| Formula | Space group | Method | Average DOS within approximately ±0.2 eV of the Fermi level [states/eV per atom] | Spin polarisation near the Fermi level [%] | Maximum site-projected spin moment [μ_B] |
|---|---|---|---|---|---|
| Co2SmB2 | I4/mmm, no. 139 | hybrid DFT (HSE06) | 0.266 | 4.61 | 5.131 |